single Mo-for-Ni substitution 0.3 Å under the mixed Ni–Si termination of NiSi(111), molybdenum atom shifts off its nominal site on relaxing, crystal axes b < a < c; rev-vdW-DF2; z(Mo) − z(top atoms of clean surface): -0.64 angstrom; Mo offset from the lattice site: 1.43 angstrom; distance from the molybdenum atom to its nearest silicon neighbor: 2.38 angstrom; distance from the molybdenum atom to its nearest nickel neighbor: 2.71 angstrom; AIM atomic charge q_Mo: 0.19 e; maximum atomic displacement d_max in the host: 0.99 angstrom